DFT results

According to a mean-field microkinetic model on rev-vdW-DF2 (worse than guessing on published processes), thermal ALD of NiSi on Ni/Si-terminated NiSi(111) from NiCp2, then SiH2I2 (doses: 10 Pa for 2 s then 100 Pa for 10 s, with 5 s purges) (remark: this model missed its lab check; the model has no sink for the precursor's carbon, so any that stays limits growth; some by-products' volatility is assumed; no growth of NiSi, with solid C favoured; that may be false, as this functional puts deposition too far uphill) has a net Ni growth per cycle at 400 °C of 0.00 atoms/nm² and a net Si growth per cycle at 400 °C of 0.00 atoms/nm².